Ni2Si (Pnma), Mn migration by the interstitial mechanism, axes b < a < c | optB86b-vdW on r²SCAN geometries (remark: not checked against measurements) | Em along [010]: 0.78 eV | 3D migration barrier: 0.87 eV | formation energy of the highest transition state for Mn migration, referenced to bulk Mn: 4.20 eV
0.25 ML O(hcp)/Ru(0001)-(2×2), Si atom (bonded to O and 3 C) of intact adsorbed SiMe3(OH), coverage = 0.99/nm2 | RPBE ΔSCF on r²SCAN+rVV10 geometries (remark: not checked against measurements; the hole is probably overscreened in this small cell) | core-level Si 2p3/2 binding-energy shift (relative to Si bonded to O and 3 C in gaseous SiMe3(OH), after adding the adsorbate-free surface's work function): -0.23 eV
shorted metal-insulator-metal capacitor with RuAl(110) electrodes and a wurtzite AlN(0001) dielectric, 8 cation planes thick, CsCl-type RuAl strained to fit the film, abrupt single-domain model, polarized from bottom to top, with one N vacancy in the outermost layer at the top interface, one per 83 Å², neutral cell, planes counted from the interface that the polarization points away from | r²SCAN+rVV10 (remark: not checked against measurements; the electrode is strained by up to 6.2%; an electrode reconstructed) | local band energy relative to EF in cation plane 1, with the defect minus without: -0.04 eV | local band energy relative to EF in cation plane 2, with the defect minus without: -0.13 eV | local band energy relative to EF in cation plane 3, with the defect minus without: -0.22 eV | local band energy relative to EF in cation plane 4, with the defect minus without: -0.32 eV | local band energy relative to EF in cation plane 5, with the defect minus without: -0.41 eV | local band energy relative to EF in cation plane 6, with the defect minus without: -0.46 eV
Al8SbAs7 (F-43m), Ta_Al center, ordered alloy, 16e site, 4 As neighbours at a mean 2.48 Å | HSE06 | ZPL position for electron capture by a center of charge +1: 0.95 eV | E_rel (e⁻ capture at q = +1): 0.12 eV | average phonon energy for electron capture in charge state +1: 38 meV | lower bound on the electron–phonon coupling strength (Huang–Rhys S) for electron capture at defect charge +1: 3.2 | classical ΔEb for nonradiative electron capture at charge +1: 1.43 eV | peak photon energy emitted if electron capture by the +1 charge state is radiative: 0.83 eV